Computed values

r²SCAN+rVV10 predicts that tris(methylcyclopentadienyl)yttrium adsorbed on a full inhibitor layer of aniline (bound by aniline + OH* → C6H6N* + H2O; 4.2 per nm²) on a-HfO$_{2}$ (6.7 OH/nm²) (lateral cell area: 1.19 nm²) (remark: not checked against measurements; one patch of a glass that a learned potential made) has a ΔE$_{ads}$ for the molecularly adsorbed state (negative = stable) of -0.87 eV.